{"formula": "C10Cl4N4S4", "sg": "P2_1/c", "xc": "HSE06+D3(BJ)", "theoretical smallest direct gap [eV]": 2.446}
{"formula": "SnTe (tin(II) telluride)", "sg": "I4_1md", "xc": "SCAN+rVV10", "density of states within about 0.2 eV of the Fermi level [states/eV per atom]": 0.466, "mean Fermi velocity [10⁵ m/s]": 4.145}
{"formula": "CuCr2S4 (copper thiochromite)", "sg": "I4_1/amd", "xc": "DFT (PBEsol)", "lattice constant a [Å]": 6.851, "lattice constant c [Å]": 9.670, "density [g/cm³]": 4.328, "mean distance to the nearest neighbour [Å]": 2.259, "shortest distance from S to its first shell of neighbours [Å]": 2.223, "longest distance from S to its first shell of neighbours [Å]": 2.350}
{"formula": "Ti2ZrSe5Te", "sg": "P3m1", "case": "under biaxial strain of +3% in the (0001) plane", "xc": "optPBE-vdW", "energy relative to the unstrained cell [meV/atom]": 13.73, "mean in-plane stress, positive in tension [GPa]": 2.981}
{"formula": "WMoO6", "sg": "P4/mmm", "case": "at 7.5 GPa", "xc": "r2SCAN meta-GGA", "change in volume [%]": -2.861}
{"formula": "MnTe", "sg": "F-43m", "case": "+1.5% biaxial strain in the (111) plane", "xc": "PBEsol+SOC", "magnetic moment [μB/atom]": 2.44}
{"formula": "MnCo4Fe4", "sg": "I4/mmm", "xc": "DFT (PBEsol)", "remark": "doubtful", "transverse speed of sound in a polycrystal [km/s]": 4.012, "elastic Debye temperature [K]": 606.9}
{"formula": "Rh3Pd2", "sg": "R-3m", "xc": "TM", "theoretical band gap [eV]": 0.00}
{"formula": "La2NiAlO6", "sg": "R-3", "case": "opposite spins on successive (0001) layers", "xc": "HSE06 hybrid DFT", "remark": "doubtful: it includes the strain energy of another functional's geometry", "energy relative to the ferromagnetic start [meV per Ni atom]": 55.22}
{"formula": "RhNi2Pt2", "sg": "C2/m", "xc": "DFT-LDA", "remark": "doubtful: it includes the strain energy of another functional's geometry", "formation energy [eV/atom]": 0.02}
{"formula": "MnAl (manganese aluminum)", "sg": "Pm-3m", "case": "under biaxial strain of +1.6% in the (001) plane", "xc": "DFT-LDA", "volume [Å³/atom]": 12.0}
{"formula": "Bi2Sb2Se3Te3", "sg": "R3m", "case": "R3m-type order, 0% pairs of dissimilar atoms", "xc": "PET-OMat-S (machine-learned potential)", "remark": "doubtful: it includes the strain energy of another functional's geometry", "energy relative to the R-3m order with 0% unlike pairs [meV/atom]": 4.362}
{"formula": "Ru2CoAl3", "sg": "Cmmm", "xc": "DFT-LDA", "density of states within about 0.2 eV of the Fermi level [states/eV per atom]": 0.766}
{"formula": "K3Na2AuO2Te", "sg": "P-4m2", "case": "under biaxial strain of -1% in the (001) plane", "xc": "MACE-MPA-0 (machine-learned potential)", "volume [Å³/atom]": 27.1}
{"formula": "Hf2VIn", "sg": "P4/mmm", "xc": "revTPSS", "formation energy [eV/atom]": -0.11}
{"formula": "CdH12TeO9", "sg": "R3", "xc": "r2SCAN meta-GGA", "remark": "doubtful", "electron effective mass [m_e]": 1.43}